Calculated properties

| Formula | Space group | observed | Theory | Remark | Result |
|---|---|---|---|---|---|
| orthorhombic CeLuO3 | Pnma, orthorhombic | - | r²SCAN+U | the magnetic order is undecided | net spin moment 0.20 μ_B/atom |
| monoclinic LiAuIn2Se4 | C2/m, monoclinic | - | r²SCAN+rVV10 | - | formation energy per atom -0.67 eV per atom |
| monoclinic Mn2VO4 | C2/m, monoclinic | - | r2SCAN | - | ferromagnetic stabilization energy relative to the lowest competing magnetic order -33 meV per magnetic atom |
| hexagonal SrPt2Cu3 | P6/mmm, hexagonal | - | r2SCAN | - | G 51 GPa; modulus of elasticity in tension 134 GPa |
| orthorhombic BaLaScO4 | Cmcm, orthorhombic | - | r2SCAN | - | formation energy per atom -3.56 eV per atom |
| orthorhombic rubidium hydroxide | Amm2, orthorhombic | RbOH (orthorhombic): formation enthalpy = -413 kJ/mol (298 K) | r2SCAN | - | formation energy per atom -1.38 eV per atom |
| hexagonal U5Ge4 | P6_3/mcm, hexagonal | - | r2SCAN | - | density ρ 11.81 g/cc; energy above the convex hull of competing phases -33 meV atom⁻¹; cohesive energy per atom 5.14 eV per atom; total density of states (TDOS) at E_F 0.85 per eV per atom |
| PbTaO3 | Fd-3m | - | PBE | - | G 70 GPa; modulus of elasticity in tension 180 GPa |